| Formula | Space group | Case | Theory | Computed smallest direct gap [eV] |
|---|---|---|---|---|
| BN | - | sheet, +2% biaxial strain in its plane | HSE06@PBE | 5.976 |
| SnGeSiN4 | Cm | (001) plane strained biaxially by +1%, remaining dimensions unchanged | PBE0@PBE | 2.902 |